First-principles data

FeNiB2 (0 1 0) surface (Pmc21), 11.7 Å slab
functional: DFT (PBEsol)
remark: doubtful
average nearest-neighbor distance ⟨d_NN⟩: 1.929 Å
extent of the slab's atomic coordinates along the surface normal: 10.52 Å
minimum interatomic distance: 1.710 Å

In2AlP2Sb (1 0 0) surface (Imm2), 6.3 Å slab
functional: DFT (PBEsol)
average nearest-neighbor distance ⟨d_NN⟩: 2.507 Å
extent of the slab's atomic coordinates along the surface normal: 5.078 Å
minimum interatomic distance: 2.356 Å

rock-salt HfN (1 1 0) surface, 19.3 Å slab
functional: DFT (PBE)
average nearest-neighbor distance ⟨d_NN⟩: 2.229 Å
extent of the slab's atomic coordinates along the surface normal: 17.49 Å
minimum interatomic distance: 2.143 Å

HfZrSiGe (1 0 0) surface (Pmn21), 3.8 Å slab
functional: DFT (PBEsol)
average nearest-neighbor distance ⟨d_NN⟩: 2.606 Å
extent of the slab's atomic coordinates along the surface normal: 2.357 Å
minimum interatomic distance: 2.507 Å

TiO2 (Pnma), (010) surface, 5.5 Å film
functional: DFT-LDA
average nearest-neighbor distance ⟨d_NN⟩: 1.796 Å
extent of the slab's atomic coordinates along the surface normal: 4.917 Å
minimum interatomic distance: 1.791 Å

rhombohedral Bi (11-20) surface (R-3m), 6.9 Å slab
functional: DFT (PBE)
average nearest-neighbor distance ⟨d_NN⟩: 2.951 Å
extent of the slab's atomic coordinates along the surface normal: 4.298 Å
minimum interatomic distance: 2.855 Å

CoNiGeSi (0 1 0) surface (Pmc21), 17.5 Å slab
functional: DFT (PBEsol)
average nearest-neighbor distance ⟨d_NN⟩: 2.271 Å
extent of the slab's atomic coordinates along the surface normal: 16.16 Å
minimum interatomic distance: 2.219 Å

Bi2Te2S (R3m), ultrathin sheet, N = 2 layers
functional: PBE+D3(BJ)
average nearest-neighbor distance ⟨d_NN⟩: 2.972 Å
vertical height h between the lowest and highest atoms: 17.08 Å
average layer-to-layer distance: 9.791 Å